hydroxylated monoclinic ZrO2(-111), with 4.5 bridging OH per nm², surface Zr atom (bonded to 6 O, and to Cl of the adsorbate; 1.6 Å below the adsorbate-free surface's top heavy atom; one of 2 alike) beside the adsorbed product of the step O-H* + BCl3 → O-BCl2* + HCl, coverage 0.75 per nm²; PBEsol ΔSCF on r2SCAN+rVV10 geometries (remark: its lab check passed, but had no case like this; its calibration, in a metal, may not carry over; the product may have lower forms; less sure for a transition metal in a compound); binding energy Eb of the zirconium 3d5/2 level with respect to the vacuum level of the surface without adsorbates (calibrated to one measured line) 185.86 eV